Computed values

When an isolated sheet of Bi2Te3 (two monolayers stacked with a 180° twist, tellurium above tellurium) is calculated with DFT-LDA, the ionization potential is 5.29 eV.

We ran rev-vdW-DF2 on an isolated sheet of WSe2 (180°-twisted bilayer with Se in the hollow position) and found that its ionization potential is 5.29 eV.

We ran rev-vdW-DF2 on an isolated sheet of MoTe2 (bilayer, 180° twist, Te on top of Mo) and found that its ionization potential is 5.04 eV.

We ran rSCAN on an isolated sheet of HfSSe (bilayer, 0° twist, S atop Hf) (remark: doubtful) and found that its ionization potential is 6.11 eV.

We ran HSE on an isolated sheet of MoSe2 and found that its ionization potential is 5.73 eV.

We ran DFT-LDA on a sheet of ZrS2 and found that its ionization potential is 6.55 eV.

When an isolated sheet of Bi2SSe2 (bilayer, 0° twist, Se atop S) is calculated with r2SCAN+rVV10, the ionization potential is 5.82 eV.

When an isolated sheet of BiSbSeTe2 (bilayer, 180° twist, Te on top of Sb) is calculated with DFT-LDA (remark: doubtful), the ionization potential is 5.26 eV.

When an isolated sheet of BSb (bilayer, 0° twist, Sb atop B) is calculated with LDA+SOC (remark: doubtful), the ionization potential is 4.80 eV.

When an isolated sheet of AsSbSe2Te (bilayer, 180° twist, Se on top of Te) is calculated with PBE+D3(BJ) (remark: doubtful), the ionization potential is 5.23 eV.

We ran HSE on an isolated sheet of InSe (180°-twisted bilayer with Se in the hollow position) and found that its ionization potential is 6.05 eV.

We ran PBE+D3(BJ) on an isolated sheet of SnZnSe2 (bilayer, 0° twist, Se atop Zn) (remark: doubtful) and found that its ionization potential is 6.13 eV.

When an isolated sheet of GeBi2SeTe3 is calculated with DFT-LDA (remark: doubtful), the ionization potential is 4.95 eV.

We ran r²SCAN on a sheet of SnSe2 (two layers, parallel, Se over a deeper Se) and found that its ionization potential is 6.30 eV.

When an isolated sheet of WSeTe (bilayer, 180° twist, Te on top of W) is calculated with PW91 (remark: doubtful), the ionization potential is 5.26 eV.

When an isolated sheet of BiSbS3 (two monolayers stacked with a 180° twist, sulfur above sulfur) is calculated with PBE+D3(BJ) (remark: doubtful), the ionization potential is 6.03 eV.

We ran optB88-vdW on an isolated sheet of ordered InTe0.5Se0.5 (bilayer, 180° twist, Se on top of Te) (remark: doubtful) and found that its ionization potential is 4.56 eV.

We ran LAK on a sheet of WSSe (two layers, parallel, S over a hollow) (remark: doubtful) and found that its ionization potential is 4.28 eV.

When a sheet of WS2 is calculated with DFT-LDA, the ionization potential is 5.95 eV.

When an isolated sheet of ZrSSe (bilayer, 0° twist, S atop Zr) is calculated with DFT-LDA (remark: doubtful), the ionization potential is 5.94 eV.

When an isolated sheet of SnO2 (parallel bilayer, O-on-O stacking) is calculated with r2SCAN+D3(BJ), the ionization potential is 8.68 eV.

When an isolated sheet of PtO2 (bilayer, 180° twist, O above subsurface O) is calculated with r²SCAN, the ionization potential is 7.38 eV.

We ran DFT-LDA on a sheet of PtSSe (two layers, turned 180°, Se over S) (remark: doubtful) and found that its ionization potential is 6.46 eV.

When a sheet of Cd2AsBr is calculated with HSE (remark: doubtful), the ionization potential is 4.85 eV.

When an isolated sheet of GeScSbSe4 (two monolayers stacked with a 180° twist, selenium above selenium) is calculated with r²SCAN (remark: doubtful), the ionization potential is 5.06 eV.

We ran MS2 on a sheet of InS (two layers, turned 180°, S over a hollow) and found that its ionization potential is 6.27 eV.

We ran DFT-LDA on an isolated sheet of ordered AlSe0.5S0.5 (bilayer, parallel stacking, Se above a hollow site) (remark: doubtful) and found that its ionization potential is 5.70 eV.

When a sheet of In2SeS (two layers, turned 180°, S over Se) is calculated with BLYP+D3(BJ) (remark: doubtful), the ionization potential is 5.36 eV.

When an isolated sheet of Bi2SeTe2 (bilayer, 0° twist, Te atop Se) is calculated with DFT-LDA (remark: doubtful), the ionization potential is 5.76 eV.

We ran PBE+D3(BJ) on an isolated sheet of HfSe2 (2L, θ = 0°, Se aligned over a deeper Se atom) and found that its ionization potential is 5.44 eV.

We ran HSE on an isolated sheet of LuTlPI (bilayer, 0° twist, Tl atop Lu) (remark: doubtful: the run may have ended in a false, metastable or unconverged electronic or spin state) and found that its ionization potential is 6.08 eV.

When an isolated sheet of Sb2SeTe2 (bilayer, 180° twist, Se on top of Sb) is calculated with PBE+D3 (remark: doubtful), the ionization potential is 4.25 eV.